crystal; symmetry; theory; remark; result
AsCa3Cl3; Pm-3m, no. 221; HSE06; -; calculated E_gap 2.76 eV
Pm-3n Nb3Ge(100) on Fd-3m YIr2(110), fit 3; -; r²SCAN+rVV10; -; "work of separation per unit area 4.76 J/m2; shortest film–substrate distance 2.38 angstrom; Φ(film) − Φ(substrate) -0.853 eV"
tetragonal BaNb4O6(001)/tetragonal CuGaTe2(110) stack; -; r²SCAN+rVV10; -; "shortest film–substrate distance 3.36 angstrom; interfacial dipole -3.34 eV"
BiMgNi2O6; R3, no. 146; r²SCAN+rVV10, harmonic; -; "r2SCAN frequency of the lowest optical mode at Γ (negative values denote imaginary frequencies) 153 cm^-1; highest optical phonon frequency at the Gamma point calculated with r2SCAN without LO/TO splitting 590 cm^-1; softest cell-doubling zone-boundary phonon in r2SCAN (imaginary frequencies given as negative) 86 cm^-1; frequency of the most unstable phonon mode from r2SCAN (negative, or 0 if all modes are stable) 0 cm^-1; maximum phonon frequency (r2SCAN) 591 cm^-1; centre of gravity of the r²SCAN vibrational density of states 349 cm^-1"
fcc Pd(100)/hexagonal InN(11-20) stack, coincidence cell 4; -; r²SCAN+rVV10; this method failed a lab check: work of separation; work of separation per unit area 2.39 J/m2
monoclinic La2Si2O7(011)/cubic Ge(110) heterointerface; -; r²SCAN+rVV10 with HSE06 band edges; -; "E_v(film) - E_v(substrate) -3.18 eV; E_c(film) - E_c(substrate) 3.09 eV"
tetragonal BiOI(001)/cubic BP(100) heterointerface; -; r²SCAN+rVV10 with HSE06 band edges; -; "E_v(film) - E_v(substrate) -1.12 eV; E_c(film) - E_c(substrate) -1.06 eV"
cubic Cu3Au(111)/trigonal HfTe2(0001) stack; -; r²SCAN+rVV10; -; "work of separation per unit area 0.866 J/m2; shortest film–substrate distance 2.70 angstrom; Φ(film) − Φ(substrate) 0.141 eV"